Computed values

r2SCAN with a full core hole run on amorphous InGaZnO₄ cooled from the melt at 270 K/ps, O atom (neighbours Ga at 1.78 Å (which has 3 O), Ga at 1.90 Å (4 O), In at 2.26 Å (5 O); 2.83 Å from the defect) at an O vacancy (charge +2; the missing O was bonded to 1 In, 1 Ga and 2 Zn; nearest metals In at 2.2 Å, Ga at 2.4 Å, Zn at 2.4 Å, Zn at 2.5 Å and In at 3.6 Å), spectral broadening 1 eV, measured ZnO peak used as the energy calibration standard (remark: such values missed their lab check; a learned potential made the glass) finished: onset of the O K-edge absorption (where the cross-section reaches 0.25 Mb) = 531.32 eV, centroid of the O K-edge absorption (over 528 to 548 eV) = 538.34 eV, peak energy of the O K-edge absorption (1st of 4 peaks) = 531.8 eV, peak energy of the O K-edge absorption (2nd of 4 peaks) = 533.4 eV, peak energy of the O K-edge absorption (3rd of 4 peaks) = 537.1 eV, peak energy of the O K-edge absorption (4th of 4 peaks) = 540.4 eV